Relaxed structures from a DFT study of the aqueous cleavage of the Si-N bond of Si(OH)3-NH2 (a cluster model of silicon nitride) by OH⁻; 2 further explicit waters

They can include metastable forms and fragments. Learned potentials proposed many of the starting structures.

The reactants' complex (10 H, 1 N, 6 O and 1 Si atoms, charge -1, singlet), relaxed in B3LYP-D4 in a continuum of water:
18
pbc="F F F"
O 0.102 0.801 -1.6
Si -1.132 0.833 -0.483
O -0.764 1.516 0.896
O -2.38 1.585 -1.307
N -1.629 -0.83 -0.274
O 2.336 -0.301 -0.326
O 0.604 -2.364 0.377
O 1.68 1.416 1.731
H 0.95 0.438 -1.251
H 0.702 1.454 1.433
H -2.277 2.538 -1.45
H -1.985 -1.292 -1.114
H -2.307 -0.985 0.474
H 1.832 -1.112 -0.083
H 0.598 -3.127 -0.221
H -0.222 -1.843 0.144
H 1.668 0.982 2.597
H 2.222 0.291 0.458

The products' complex (10 H, 1 N, 6 O and 1 Si atoms, charge -1, singlet), relaxed in B3LYP-D4 in a continuum of water:
18
pbc="F F F"
O 0.298 -0.332 1.338
Si -1.212 0.098 1.098
O -1.521 1.693 1.476
O -2.302 -0.735 2.05
N 0.26 0.338 -2.26
O -1.726 -0.07 -0.455
O 1.196 -2.446 0.027
O 2.198 1.102 0.189
H -2.18 -1.694 2.091
H -1.203 1.993 2.34
H 2.035 2.028 0.42
H 0.099 1.048 -2.978
H 1.041 0.662 -1.679
H -1.016 0.076 -1.163
H 1.159 -2.205 -0.909
H 0.837 -1.641 0.512
H 0.576 -0.505 -2.744
H 1.462 0.589 0.646

An intermediate (10 H, 1 N, 6 O and 1 Si atoms, charge -1, singlet), relaxed in B3LYP-D4 in a continuum of water:
18
pbc="F F F"
O 0.499 -0.851 -1.419
Si 0.085 -1.086 0.313
O 1.593 -0.399 0.708
O -0.104 -2.751 0.014
N -1.293 0.014 0.187
O 0.903 1.777 -2.058
O -0.321 2.602 0.401
O -0.216 -1.388 2.034
H -0.121 -1.285 -2.021
H 2.076 -0.095 -0.073
H -0.333 -3.234 0.821
H -2.035 -0.108 0.874
H -1.705 0.144 -0.736
H 0.754 0.812 -1.883
H 0.355 2.616 1.095
H -0.674 1.66 0.405
H 0 -0.63 2.593
H 0.537 2.205 -1.256

An intermediate (10 H, 1 N, 6 O and 1 Si atoms, charge -1, singlet), relaxed in B3LYP-D4 in a continuum of water:
18
pbc="F F F"
O 0.242 -0.48 -1.307
Si -0.11 1.002 -0.495
O 0.282 0.491 1.043
O 0.984 1.934 -1.385
N -0.544 2.765 0.393
O -1.727 1.067 -0.982
O -0.469 -4.097 1.179
O 1.008 -2.01 0.778
H 0.273 3.158 0.867
H 0.601 -0.47 1.058
H 1.483 1.385 -2.006
H -1.275 2.659 1.1
H -0.871 3.47 -0.273
H -1.97 0.277 -1.486
H -0.582 -4.511 0.311
H 0.137 -3.29 1.009
H 1.956 -2.18 0.872
H 0.581 -1.17 -0.676

An intermediate (10 H, 1 N, 6 O and 1 Si atoms, charge -1, singlet), relaxed in B3LYP-D4 in a continuum of water:
18
pbc="F F F"
O 0.651 -0.103 0.355
Si -0.547 0.424 -0.59
O -1.94 1.151 0.061
O 0.142 1.973 -1.08
N -1.603 -1.315 -0.186
O -0.709 -0.118 -2.193
O 0.848 -2.304 1.685
O 2.692 1.437 0.557
H -2.507 -1.354 -0.664
H -1.855 2.115 0.048
H 1.026 2.103 -0.703
H -1.787 -1.412 0.814
H -1.075 -2.142 -0.473
H -0.292 0.506 -2.805
H 0.766 -1.434 1.155
H 1.715 -2.256 2.112
H 2.591 1.926 1.387
H 1.885 0.803 0.519
